Calculated properties

HSE06 on r²SCAN geometries predicts that an O atom (neighbours Zn at 1.97 Å (which has 5 O), In at 2.09 Å (5 O), Zn at 2.10 Å (5 O), In at 2.22 Å (5 O); 2.57 Å from the defect) at interstitial H (charge 0; as H on metal; nearest metals Zn at 1.7 Å, In at 2.0 Å, Zn at 2.7 Å, In at 2.8 Å and Zn at 3.2 Å) in amorphous phase of In-Ga-Zn-O with 1:1:4 cation stoichiometry (remark: a learned potential made the glass; the structure isn't a minimum in HSE06; this form is never the stable one in HSE06) has an isotropic ¹⁷O hyperfine coupling of -4.9 MHz, a principal ¹⁷O hyperfine value (smallest in size) of 15.1 MHz, a principal ¹⁷O hyperfine value (middle in size) of 15.4 MHz and a principal ¹⁷O hyperfine value (largest in size) of -45.0 MHz.

HSE06 on r²SCAN geometries predicts that an O atom (neighbours Ga at 1.86 Å (which has 5 O), Ga at 1.93 Å (5 O), In at 2.16 Å (4 O); 3.34 Å from the defect) at an O vacancy (charge +1; the missing O was bonded to 2 In and 1 Ga; nearest metals In at 1.9 Å, Ga at 2.2 Å, In at 2.2 Å, Zn at 3.8 Å and In at 3.9 Å) in amorphous In-Ga-Zn oxide (In:Ga:Zn = 2:1:1) (remark: not checked against measurements; a learned potential made the glass; this form is never the stable one in HSE06) has an isotropic ¹⁷O hyperfine coupling of -21.7 MHz, a principal ¹⁷O hyperfine value (smallest in size) of -12.5 MHz, a principal ¹⁷O hyperfine value (middle in size) of -12.7 MHz and a principal ¹⁷O hyperfine value (largest in size) of -40.0 MHz.